| compound | case | method | remark | result |
|---|---|---|---|---|
| freestanding Hf₀.₅Zr₀.₅O₂ membrane with (100) faces and 6 cation layers, derived from the polar oIII polymorph (Pca2_1) | polar axis along c, alternating Hf and Zr planes, 2 NH₃ adsorbed per 26 Å² surface cell on each side | one-shot HSE06 on r2SCAN+rVV10 orbitals and geometries | not checked against measurements; the lowest empty level may be a vacuum state; sensitive to the arrangement of H; the k-mesh can miss a band edge | depth of the conduction band minimum below the vacuum level of the negative polar face 0.90 eV; theoretical electronic band gap (counting any surface states) 4.35 eV |
| freestanding HfO₂ membrane with (001) faces and 6 cation layers, derived from the polar oIII polymorph (Pca2_1) | 1 by 2 cell, polar axis c, positive face gains 3 F⁻ and negative face has as many O swapped out for F per 52 Å² cell | HSE06 on r2SCAN+rVV10 geometries | not checked against measurements; it may have no barrier to the lower form; only metastable; the k-mesh can miss a band edge | depth of the conduction band minimum below the vacuum level of the negative polar face 2.78 eV |
| substrate-free ZrO₂ film 8 cation layers thick, cut parallel to the (201) plane of the antipolar Pbca crystal | H₂O adsorbed on both surfaces at 6 per 75 Å² each, indexed to lattice parameters 10.1, 5.3 and 5.1 Å | r2SCAN+rVV10 | not checked against measurements; some molecules are loosely bound and turn easily; sensitive to the arrangement of H; the k-mesh can miss a band edge | electron affinity (EA) based on the bulk conduction band edge, averaged over the top and bottom surfaces 2.76 eV |